According to DFT (PBE), the (001) surface of In in Cmce (12.6 Å film) (remark: doubtful) has a mean density of states in a window of roughly ±0.2 eV centred on EF of 0.367 states/eV per atom. At the PET-OMat-S (machine-learned potential) level, ZrHf2CN in R3m shows an elastic modulus C44 of 65.83 GPa and a ν (Hill average) of 0.264. According to DFT (PBEsol), the (110) surface of WTl2Cl6 in Fm-3m (10.7 Å film) (remark: doubtful: it includes the strain energy of another functional's geometry) has a γ_surf of 0.13 J m-2. According to DFT (PBE), the neutral O interstitial (O_{i}) in fluoroperovskite CaCsF3 (35-atom cell, from the pure elements) has an energy of formation of 2.76 eV. According to PBEsol+D3(BJ), a N atom occupying an O lattice site (N_{O}) in layered α-AlLiO2 (under -0.75% of biaxial strain in the (0001) plane ({111} on the underlying cubic axes), 1 in 14) (remark: doubtful: it includes the strain energy of another functional's geometry) has a substitutional energy of 5.70 eV. At the DFT (PBEsol) level, a thin (010)-oriented layer of CoB (about 11 Å thick, with P for the outermost B) shows a mean density of states in a window of roughly ±0.2 eV centred on EF of 0.752 states/eV per atom. According to BLYP, the (11-20) surface of SnP in P-3m1 (6.2 Å film) (remark: doubtful: it includes the strain energy of another functional's geometry) has a γ_surf of 0.26 J m-2. According to r2SCAN+D3(BJ), an I atom occupying a Te lattice site (I_{Te}) in moncheite (PtTe2) (1 in 18) (remark: doubtful: the average over energy may be far from the value at the Fermi level itself, and can even change the other way) has a mean density of states in a window of roughly ±0.4 eV centred on EF of 0.367 states/eV per atom.